Simulation summary

PBEsol+SOC gives a nanosheet of Pt$_{3}$Se$_{4}$Te$_{2}$ (remark: doubtful) an ionization potential of 4.8 eV.
r2SCAN gives an O dopant on a N site in Ca$_{2}$CoNiN$_{2}$ (space group P4$_{2}$/mnm) (sublattice concentration 1/8) a substitution energy of -2.5 eV.